Computed values

formula; case; theory; remark; binding energy of occupied level 12 counted down from the HOMO, degenerate levels counted once [eV]; binding energy of occupied level 13 counted down from the HOMO, degenerate levels counted once [eV]; binding energy of occupied level 14 counted down from the HOMO, degenerate levels counted once [eV]; binding energy of occupied level 15 counted down from the HOMO, degenerate levels counted once [eV]
gaseous Si(SiMe3)Cl3; name: trichloro(trimethylsilyl)silane; G0W0@ωB97X-D3(BJ)//ωB97X-D3(BJ); not checked against measurements; 22.4; 23.3; 25.1; 26.1